Calculated properties

Boltzmann equation in r2SCAN predicts that hexagonal AlRhO3 (P63/mmc) (temperature: 300) has a lattice thermal conductivity (κ_xx + κ_yy + κ_zz)/3 at 300 K (r2SCAN, BTE) of 99.48 W/m·K, a κ_lat along the lowest-conductivity axis (T = 300 K, BTE, r²SCAN) of 39.72 W/m·K, a highest-to-lowest directional ratio of lattice thermal conductivity κ_l at 300 K obtained by solving the BTE with r2SCAN force constants of 3.26, a mean fractional phonon linewidth at T = 300 K from r²SCAN Boltzmann transport calculations of 0.35 % and a fraction of the phonon thermal conductivity carried by interband tunneling at 300 K (r2SCAN BTE) of 0.31 %.